Computed values

According to DFT-PBEsol, Cl substituting for S (site 4 of 5) in Cd2Zn5S5Se2 (R3m) (1 in 15) has a calculated widest gap near the Fermi level of 1.058 eV and a calculated gap between filled and empty levels of 0.000 eV.
According to SOGGA, TiHfTe3 (P21/m, monoclinic) has a formation energy of -0.78 eV per atom.
At the DFT (LDA) level, MnS6F2 (C2/m, monoclinic) (remark: not the ground state) shows a volume of 17.1 Å³ per atom.
At the HSEsol level, the (001) facet of VNbSi (Pnma, orthorhombic) (d_slab = 15.7 Å) shows a work function of 4.15 eV.
When undoped Y2O3 (cubic, Ia-3) is measured, the band gap is 5.6 eV. According to DFT-HSE06, Nb substituting for Y in A-type Y2O3 (P-3m1) (1 in 18) has a calculated widest gap near the Fermi level of 3.074 eV, a calculated gap between filled and empty levels of 2.374 eV, a net spin moment of the cell of 2 μB and a largest spin moment on one atom of 1.491 μB.
At the PET-MAD-S 1.6 (machine-learned potential) level, a neutral vacant Ga site (next to 1 Ga, 2 Ir and 2 Rh) in Ga4Rh3IrLa2 (P-4m2, tetragonal) (30-atom supercell, referenced to the pure elements) shows a formation energy of 2.51 eV.
According to DFT-PBEsol, SnGaCu2La (P4/nmm, tetragonal) has a calculated band gap of 0.00 eV.
According to DFT-HSE06, the (010) facet of RuPSe (P21/c, monoclinic) (d_slab = 5.9 Å) has a calculated band gap of 0.65 eV.
According to HISS, a neutral vacant Pt site (site 2 of 4) in NiPtTi2Ge2 (Pm, monoclinic) (48-atom simulation cell) has a calculated widest gap near the Fermi level of 0.586 eV and a calculated gap between filled and empty levels of 0.586 eV.
According to DFT-r2SCAN, As substituting for O (2-fold site) in Ba5Cr5O14 (P-3m1) (1 in 14) (remark: not the ground state) has a net spin moment of the cell of 11 μB and a largest spin moment on one atom of 2.512 μB.
At the DFT-r2SCAN level, the (0001) facet of Cu8Ag (R-3, rhombohedral) (d_slab = 18.8 Å) shows a work function of 4.79 eV.
At the rVV10 level, a neutral Se self-interstitial in Sn3ZrS7Se (P1, triclinic) (24-atom supercell, referenced to the pure elements) shows a formation energy of 1.22 eV.
At the MGGAC level, a neutral Se-on-In antisite defect in InTa2Se2S2 (Cm, monoclinic) (35-atom simulation cell) shows a density of states within about 0.4 eV of the Fermi level of 0.425 states/eV per atom.
At the HSE12s level, the (101) facet of ZnCu2CaBa2O6 (P4/mmm, tetragonal) (d_slab = 7.3 Å) shows a calculated band gap of 0.00 eV.
At the DFT-r2SCAN level, ZnLiNaSe2 (C2/m, monoclinic) (remark: doubtful) shows a hole mass (harmonic mean over directions) of 0.631 m_e.
At the DFT-PBEsol level, a Mg substitutional in silicon (Ia-3, cubic) (on 1 of 64 sublattice sites) shows a substitution energy of 0.92 eV.